Calculated properties

* KNaAl2Si2 in P4mm: r²SCAN nearest neighbours (Al–Si) 2.56 Å, nearest neighbours (Na–Si) 3.11 Å, nearest neighbours (K–Si) 3.31 Å
* MnAu₅Bi in P4/mmm: r²SCAN nearest neighbours (Au–Au) 2.85 Å, nearest neighbours (Mn–Au) 2.85 Å, nearest neighbours (Au–Bi) 3.04 Å
* Ce₂Pt₇Si₄ in Pnma: r²SCAN nearest neighbours (Pt–Si) 2.34 Å, nearest neighbours (Ce–Si) 3.08 Å, nearest neighbours (Ce–Pt) 3.09 Å
* Nb₂Mn₃Si in P6₃/mmc: r²SCAN nearest neighbours (Mn–Mn) 2.40 Å, nearest neighbours (Mn–Si) 2.44 Å, nearest neighbours (Nb–Mn) 2.83 Å
* MgIn₆WO₁₂ in P1̄: r²SCAN+U nearest neighbours (W–O) 2.03 Å, nearest neighbours (Mg–O) 2.05 Å, nearest neighbours (In–O) 2.12 Å
* Cs₄Rb₃AgCl₈ in C2/m: r²SCAN+rVV10 nearest neighbours (Ag–Cl) 2.88 Å, nearest neighbours (Rb–Cl) 3.21 Å, nearest neighbours (Cs–Cl) 3.37 Å
* ordered Y₂Sn₀.₂₅Ge₀.₇₅Te in R3̄m: r²SCAN+rVV10 nearest neighbours (Y–Ge) 2.91 Å, nearest neighbours (Y–Sn) 2.99 Å, nearest neighbours (Y–Te) 3.10 Å
* Cs₂NaPuCl₆ in I4/m: r²SCAN+U nearest neighbours (Pu–Cl) 2.71 Å, nearest neighbours (Na–Cl) 2.75 Å, nearest neighbours (Cs–Cl) 3.67 Å
* LiAgSe in Fddd: r²SCAN nearest neighbours (Ag–Se) 2.49 Å, nearest neighbours (Li–Se) 2.59 Å
* Rh₂IrGe₄ in C2/m: r²SCAN nearest neighbours (Rh–Ge) 2.37 Å, nearest neighbours (Ir–Ge) 2.47 Å
* Na2MnSb2S6 in C2/m: r²SCAN nearest neighbours (Mn–S) 2.35 Å, nearest neighbours (Sb–S) 2.60 Å, nearest neighbours (Na–S) 2.87 Å
* La₂Ga₃Si in Pmm2: r²SCAN nearest neighbours (Ga–Si) 2.42 Å, nearest neighbours (Ga–Ga) 2.43 Å, nearest neighbours (La–Ga) 3.30 Å, nearest neighbours (La–Si) 3.30 Å
* Fr₂RbF₃ in Immm: r²SCAN nearest neighbours (Rb–F) 2.85 Å, nearest neighbours (Fr–F) 3.01 Å
* Sc₂Pd₅Al in Pbam: r²SCAN nearest neighbours (Pd–Al) 2.58 Å, nearest neighbours (Sc–Pd) 2.74 Å
* Ca₃Rh₂P₂ in Pbcm: r²SCAN nearest neighbours (Rh–P) 2.38 Å, nearest neighbours (Ca–P) 2.89 Å, nearest neighbours (Ca–Rh) 2.91 Å
* Ba₃AuGa in C2/m: r²SCAN nearest neighbours (Ga–Ga) 2.54 Å, nearest neighbours (Ba–Au) 3.32 Å, nearest neighbours (Ba–Ga) 3.37 Å